At the MACE-MPA-0 (machine-learned potential) level, Au5Ga (space group R32, #155) (remark: without LO-TO splitting) shows a top zone-centre optical mode of 133 cm-1.